rev-vdW-DF2//r²SCAN+rVV10 run on Mo(110) (clean surface), reaction HfCl4 → HfCl3* + Cl* at a full inhibitor layer of acetic acid (bound by AcOH → C2H3O* + O* + ½ H2; 3.9 per nm²), less one molecule per cell,, 1.54 nm² supercell (remark: not checked against measurements; from a constrained structure, not a true saddle) finished: ETS relative to the separated reactants = -2.32 eV, ETS(inhibited) − ETS(uninhibited), each at its best site = 0.52 eV
HSE06-D3(BJ)//r²SCAN+rVV10 run on a-HfO2 with a surface OH coverage of 6.7 per nm², reaction O-H* + Ru(tmm)(CO)3 → O-Ru(CO)3(tmm·H)* (Ru(tmm)(CO)3 = tricarbonyl(trimethylenemethane)ruthenium) at a full inhibitor layer of (dimethylamino)trimethylsilane (bound by SiMe3(NMe2) + H* → SiC3H9* + C2H7N; 2.5 per nm²), 1.19 nm² supercell (remark: not checked against measurements; from a constrained structure, not a true saddle; one patch of a glass that a learned potential made) finished: ETS relative to the separated reactants = 1.52 eV, activation barrier from the adsorbed state = 2.30 eV, ETS(inhibited) − ETS(uninhibited), each at its best site = 1.13 eV
optB88-vdW//r²SCAN+rVV10 run on Ru(0001) (clean surface), reaction Hf(NMe2)4 → Hf(NMe2)3* + NMe2* (Hf(NMe2)4 = tetrakis(dimethylamido)hafnium) at a full inhibitor layer of hexanethiol (bound by HexSH → C6H13S* + ½ H2; 5.7 per nm²), less one molecule per cell,, 1.57 nm² supercell (remark: not checked against measurements; a structure isn't fully relaxed; from a constrained structure, not a true saddle) finished: ETS relative to the separated reactants = 5.66 eV, activation barrier from the adsorbed state = 6.63 eV, ETS(inhibited) − ETS(uninhibited), each at its best site = 8.22 eV
ωB97M-V//r²SCAN+rVV10 run on a-SiO2 with a surface OH coverage of 4.1 per nm², reaction O-H* + Ru(EtCp)2 → O-Ru(EtCp)* + EtCpH (Ru(EtCp)2 = bis(ethylcyclopentadienyl)ruthenium) at a full inhibitor layer of butanoic acid (bound by nPrCOOH + OH* → C4H7O2* + H2O; 3.4 per nm²), 1.45 nm² supercell (remark: not checked against measurements; a higher saddle may lie on the way; one patch of a glass that a learned potential made; the slab has a lower form) finished: ETS relative to the separated reactants = 3.20 eV, activation barrier from the adsorbed state = 4.19 eV